Simulation summary

The (001) surface of MoPd (space group P4/nmm) (slab: large) was studied in r2SCAN, where its energy of fluorine adsorption with the regularized-restored SCAN (r²SCAN) functional equals -0.26 eV.

tetragonal Ta4Co3Au2(110) surface (space group I4/mmm, No. 139) (slab: large) was studied in r2SCAN, where its energy of fluorine adsorption with the regularized-restored SCAN (r²SCAN) functional equals -2.07 eV.

The (0001) surface of Ti4Ir2N3 (space group P-3m1) (slab: large) was studied in r2SCAN, where its energy of fluorine adsorption with the regularized-restored SCAN (r²SCAN) functional equals 0.20 eV.

tetragonal Mo3B2 (space group P4/mbm, No. 127) was studied in r2SCAN (remark: −1.97 eV on another face), where its energy of fluorine adsorption with the regularized-restored SCAN (r²SCAN) functional equals -1.52 eV.